Simulation summary

crystal; system; method; transition-state shift in the cell's outward dipole with respect to the surface before the reaction step [e Å]; Δμz (outward), adsorbed-product state minus pre-step surface [e Å]
clean GaP(110); "reaction Bi(CH3)3(g) → Bi(CH3)2* + CH3* (dissociative adsorption; Bi(CH3)2 goes to the P atom and CH3 to the Ga atom) at two bonded surface atoms (bare Ga and bare P), 1.25 nm² cell"; r2SCAN+rVV10; 0.70; 0.43